DFT results

## β-Si3N4 (space group P63/m), Sn on Si's site, charge -2, Sn relaxed off the site, like an interstitial beside a vacancy
r2SCAN + T-matrix results
remark: not checked against measurements; the defect's scattering is probably a little low; a charged defect's resonance can depend on the cell's size; this method makes the pure crystal's conductivity far too high
lowest resonant phonon-scattering frequency (sharp or broad, from the scattering phase shifts): 3.2 THz

## ZnO, substitutional sulfur impurity at the oxygen site, charge +1, spin 1/2, about C1 symmetry, nucleus: O with 4 Zn at 1.94 to 1.99 Å, 3.28 Å from the atom with the most spin
PBEsol on HSE06 geometries results
remark: this charge is never the stable one; not fully relaxed; probably depends on the cell's size; sensitive to the k-mesh
isotropic ¹⁷O hyperfine coupling a: -0.82 MHz
axial ¹⁷O hyperfine coupling b (A∥ = a + 2b): -2.95 MHz
net spin on the atom (in its Voronoi cell): 0.019 electrons

## LaF₃(0001), ligand transfer F* + HCl → Cl* + HF, which hands Cl to a top La atom (originally bonded to 9 F), simulation cell with a 1.33 nm² cross-section parallel to the surface
rev-vdW-DF2//r2SCAN+rVV10 results
remark: r2SCAN+rVV10 missed its lab check on barriers; a more strongly bound state lies off this path
overall barrier (largest rise from any state to a later one, desorption included): 0.47 eV

## GaAs, substitutional oxygen impurity at the arsenic site paired with a substitutional sulfur impurity at the arsenic site, charge +1, spin 1/2, about Cs symmetry, nucleus: As with 4 Ga at 2.45 to 2.46 Å, 6.23 Å from the atom with the most spin, mean of 2 alike
PBEsol on HSE06 geometries results
remark: this charge is never the stable one; the isotropic part lacks core polarization; in a test radical the isotropic part was over 25% off the all-electron value
isotropic ⁷⁵As hyperfine coupling a: 42.1 MHz
axial ⁷⁵As hyperfine coupling b (A∥ = a + 2b): 6.14 MHz

## isolated W adatom on Ru(0001) whose top layer contains Sb at a fraction of 1/4
DFT (PBEsol) results
remark: the added element's arrangement is assumed
distance to the nearest Ru atom (at the easiest hop's saddle): 2.21 Å
height above the clean surface's outermost atom (at the easiest hop's saddle): 1.25 Å
Bader charge (at the easiest hop's saddle): 0.42 e
magnitude of its Hirshfeld spin moment (at the easiest hop's saddle): 0.00 μB

## ordered In₀.₂₅Al₀.₇₅As (space group P4̄3m), substitutional iron impurity at the indium site, ordered alloy
r2SCAN with HSE06 band edges results
remark: this method missed its lab check
highest stable charge: 0.00 e
lowest stable charge: -1 e

## hydroxylated m-HfO₂(001) slab carrying 7.6 bridging OH groups per square nanometre, reaction O-H* + O-BCl2* → (O)2BCl* + HCl (later ligand exchange; following O-H* + BCl3 → O-BCl2* + HCl; the grafted B is bonded to two O of the surface), calculated in a cell of 1.06 square nanometers
r2SCAN+rVV10 results
remark: the initial surface has a lower form
zero-point correction to the reaction energy (to the separated products): -0.13 eV

## product complex of the gas-phase reaction Ti(N(CH3)2)4 + Si(NH2)4 → Ti(N(CH3)2)3(NH2) + Si(NH2)3(N(CH3)2), singlet; second reactant: a molecular model of an amino group; surface modeled: silicon nitride
PBE0-D3(BJ)//ωB97X-D3(BJ) results
remark: not checked against measurements
enthalpy at 298 K relative to the separated reactants: -18.8 kJ/mol

## Al₃Os₂ (space group I4/mmm), N at a vacancy of Os near Os on Al's site, replacing one 2a Al atom
RPBE + defect scattering theory results
remark: not checked against measurements; spin-orbit coupling would change it; it's magnetic in only some functionals
residual resistivity in the dilute limit (averaged over directions): 110 μΩ cm per at.%

## reconstructed clean C54-TiSi₂(001) after adsorption of 7.7 I per nm², simulation cell with a 1.57 nm² cross-section parallel to the surface
rev-vdW-DF2//r2SCAN+rVV10 results
remark: a rebuilt layer, which a real surface needn't reach
work function: 5.10 eV
change in work function from the unmodified surface: 0.52 eV

## amorphous multicomponent oxide with In, Ga and Zn cations in a mole ratio of 2:1:1, O atom (bonded to 2 In, 1 Ga and 1 Zn; 2.90 Å from the defect) at an O vacancy holding two H (charge 0; as two H on metals; the missing O was bonded to 1 In, 2 Ga and 1 Zn; nearest metals Ga at 1.7 Å, Zn at 1.8 Å, In at 2.2 Å, Ga at 3.1 Å and In at 3.7 Å)
DFT (r2SCAN) results
remark: not checked against measurements; a learned potential made the glass; with the core hole its sign may differ
initial-state O 1s binding-energy shift (relative to its element's mean in the defect-free film): 0.35 eV
initial-state O 1s binding-energy shift (relative to the same atom without the defect): 0.30 eV

## a free-standing (100) film of 6 cation layers cut from polar orthorhombic (Pca21) Hf0.5Zr0.5O2, polar axis c, Hf and Zr in alternate planes, 1×2 cell, bare, doped with 2 Dy for Hf and 1 O vacancy per 51 Å² cell, dopants in the outermost cation layer at the face with the lower vacuum level before doping
r2SCAN+rVV10 results
remark: not checked against measurements; the doped film is only metastable; the k-mesh can miss a band edge; 4f levels left out
ionisation energy (face with the higher vacuum level before doping): 7.59 eV
ionisation energy (face with the lower vacuum level before doping): 6.43 eV
electron affinity (face with the higher vacuum level before doping): 3.49 eV
electron affinity (face with the lower vacuum level before doping): 2.34 eV
calculated band gap (counting any surface states): 4.1 eV

## amorphous multicomponent oxide with In, Ga and Zn cations in a mole ratio of 2:3:1, O atom (bonded to 2 In and 1 Ga at 1.84 to 2.13 Å), melt-quench model no. 8, without defects
HSE06 on r2SCAN geometries results
remark: such values missed their lab check; a learned potential made the glass
quadrupole coupling C_Q of ¹⁷O: 6.33 MHz

## zinc-blende CdTe (space group F-43m), vacancy of Te next to interstitial H, in its lowest form at each charge
hybrid DFT (HSE06) results
remark: the pair may not be bound; not checked against measurements
relaxation volume (charge +3, Fermi level at the valence band top): 63.5 Å³
relaxation volume (charge +3, Fermi level at the conduction band bottom): 104.9 Å³
slope of the formation energy with tensile biaxial strain in the (001) plane (charge +3, Fermi level at the valence band top, minimum over orientations): -117 meV/%
slope of the formation energy with tensile biaxial strain in the (001) plane (charge +3, Fermi level at the valence band top, maximum over orientations): -98 meV/%
slope of the formation energy with tensile strain under uniaxial stress along [110] (charge +3, Fermi level at the valence band top, minimum over orientations): -62 meV/%
slope of the formation energy with tensile strain under uniaxial stress along [110] (charge +3, Fermi level at the valence band top, maximum over orientations): -44 meV/%

## one Sr atom on free-standing pristine monolayer 1H-MoS2
r2SCAN+rVV10 results
remark: this method missed its lab check
energy relative to bulk Sr (at its deepest site): 0.22 eV

## ordered Hf₀.₅Zr₀.₅O₂ (space group Pc), substitutional aluminum impurity at the hafnium site paired with a substitutional tantalum impurity at the hafnium site, polar orthorhombic, layer-by-layer Hf/Zr ordering on (001), defect charge 0
DFT (r2SCAN) results
remark: such values missed their lab check
initial-state O 1s binding-energy shift from the perfect crystal (one atom 1.0 Å from the defect's centre): -0.10 eV
initial-state O 1s binding-energy shift from the perfect crystal (one atom 1.6 Å from the defect's centre): -0.04 eV
initial-state O 1s binding-energy shift from the perfect crystal (one atom 2.4 Å from the defect's centre, the lower in value of 2 sorts there): -0.33 eV
initial-state O 1s binding-energy shift from the perfect crystal (one atom 2.4 Å from the defect's centre, the higher in value of 2 sorts there): 0.14 eV
initial-state O 1s binding-energy shift from the perfect crystal (one atom 2.7 Å from the defect's centre): -0.20 eV
initial-state O 1s binding-energy shift from the perfect crystal (one atom 2.8 Å from the defect's centre): -0.15 eV